First-principles data

We ran LDA on MgCdAg2 (P4/mmm) (remark: doubtful: it includes the strain energy of another functional's geometry) and found that its E_mix (ref. MgAg and CdAg, both Pm-3m) is -15.26 meV/atom.